Computed values

Compound	Symmetry	Method	Result
WPdAu	No. 129	DFT (r2SCAN)	mean Bader basin volume (W) 15.2 Å³; mean Bader basin volume (Pd) 15.3 Å³; mean Bader basin volume (Au) 17.6 Å³
TaFeRu2	P4/mmm	DFT (r2SCAN)	mean Bader basin volume (Ta) 12.7 Å³; mean Bader basin volume (Fe) 11.0 Å³; mean Bader basin volume (Ru) 17.3 Å³
FrCe2Br8	P-1	r²SCAN+U	mean Bader basin volume (Fr) 46.2 Å³; mean Bader basin volume (Ce) 19.6 Å³; mean Bader basin volume (Br) 39.9 Å³
Zr2PtGa2	No. 12	DFT (r2SCAN)	mean Bader basin volume (Zr) 15.4 Å³; mean Bader basin volume (Pt) 23.9 Å³; mean Bader basin volume (Ga) 18.4 Å³
Rb2KCuO2	No. 58	DFT (r2SCAN)	mean Bader basin volume (Rb) 27.0 Å³; mean Bader basin volume (K) 21.4 Å³; mean Bader basin volume (Cu) 24.5 Å³; mean Bader basin volume (O) 18.3 Å³
TiTaInC	No. 164	DFT (r2SCAN)	mean Bader basin volume (Ti) 10.1 Å³; mean Bader basin volume (Ta) 14.7 Å³; mean Bader basin volume (In) 23.7 Å³; mean Bader basin volume (C) 12.5 Å³
Y2MgN	No. 194	DFT (r2SCAN)	mean Bader basin volume (Y) 19.1 Å³; mean Bader basin volume (Mg) 33.9 Å³; mean Bader basin volume (N) 16.3 Å³
LaAu3In7	R-3c	DFT (r2SCAN)	mean Bader basin volume (La) 24.3 Å³; mean Bader basin volume (Au) 26.3 Å³; mean Bader basin volume (In) 22.0 Å³
Eu11Zn6As12	No. 12	r²SCAN+rVV10	mean Bader basin volume (Eu) 20.4 Å³; mean Bader basin volume (Zn) 16.0 Å³; mean Bader basin volume (As) 31.0 Å³
InGa14Al	No. 38	DFT (r2SCAN)	mean Bader basin volume (In) 21.2 Å³; mean Bader basin volume (Ga) 18.3 Å³; mean Bader basin volume (Al) 15.1 Å³
La2ScHfAs4	No. 10	DFT (r2SCAN)	mean Bader basin volume (La) 22.2 Å³; mean Bader basin volume (Sc) 11.6 Å³; mean Bader basin volume (Hf) 15.0 Å³; mean Bader basin volume (As) 30.9 Å³
C12H14CoN4O5Se2	P-1	r²SCAN+rVV10	mean Bader basin volume (Co) 9.0 Å³; mean Bader basin volume (C) 10.8 Å³; mean Bader basin volume (O) 16.0 Å³; mean Bader basin volume (N) 13.4 Å³; mean Bader basin volume (H) 4.1 Å³; mean Bader basin volume (Se) 37.3 Å³
C5H2N2O6U	No. 15	r²SCAN+rVV10	mean Bader basin volume (U) 14.8 Å³; mean Bader basin volume (C) 7.4 Å³; mean Bader basin volume (O) 16.4 Å³; mean Bader basin volume (N) 13.7 Å³; mean Bader basin volume (H) 3.4 Å³
C7H7N3OS	No. 2	r²SCAN+rVV10	mean Bader basin volume (C) 8.4 Å³; mean Bader basin volume (H) 6.2 Å³; mean Bader basin volume (O) 18.0 Å³; mean Bader basin volume (N) 14.2 Å³; mean Bader basin volume (S) 22.8 Å³
Ag5Cu2F12	Cm	r²SCAN+U	mean Bader basin volume (Ag) 16.4 Å³; mean Bader basin volume (Cu) 8.6 Å³; mean Bader basin volume (F) 13.0 Å³
C15H17FeI2N2O3	No. 2	r²SCAN+rVV10	mean Bader basin volume (N) 11.2 Å³; mean Bader basin volume (H) 6.6 Å³; mean Bader basin volume (Fe) 8.0 Å³; mean Bader basin volume (C) 10.0 Å³; mean Bader basin volume (O) 13.9 Å³; mean Bader basin volume (I) 45.8 Å³
Y2NiIrB2N2	No. 115	DFT (r2SCAN)	mean Bader basin volume (Y) 13.0 Å³; mean Bader basin volume (Ni) 11.2 Å³; mean Bader basin volume (Ir) 18.1 Å³; mean Bader basin volume (B) 5.7 Å³; mean Bader basin volume (N) 14.8 Å³
KBiZn2Cl8	No. 148	r²SCAN+rVV10	mean Bader basin volume (K) 24.3 Å³; mean Bader basin volume (Bi) 20.2 Å³; mean Bader basin volume (Zn) 12.5 Å³; mean Bader basin volume (Cl) 30.8 Å³
Sc4Mg3In2	No. 164	DFT (r2SCAN)	mean Bader basin volume (Sc) 17.3 Å³; mean Bader basin volume (Mg) 13.4 Å³; mean Bader basin volume (In) 45.2 Å³
Nb2F13	No. 2	r²SCAN+rVV10	mean Bader basin volume (Nb) 8.8 Å³; mean Bader basin volume (F) 14.1 Å³
CuHgPuO5	No. 15	r²SCAN+U	mean Bader basin volume (Cu) 11.7 Å³; mean Bader basin volume (Hg) 23.1 Å³; mean Bader basin volume (Pu) 14.0 Å³; mean Bader basin volume (O) 14.4 Å³
KHg2-type SrAl2	-	DFT (r2SCAN)	mean Bader basin volume (Sr) 20.4 Å³; mean Bader basin volume (Al) 27.4 Å³
K8ZnTl10	No. 126	DFT (r2SCAN)	mean Bader basin volume (K) 27.9 Å³; mean Bader basin volume (Zn) 15.7 Å³; mean Bader basin volume (Tl) 48.1 Å³
NaInGeS4	Cmcm	r²SCAN+rVV10	mean Bader basin volume (Na) 9.1 Å³; mean Bader basin volume (In) 19.0 Å³; mean Bader basin volume (Ge) 12.8 Å³; mean Bader basin volume (S) 31.4 Å³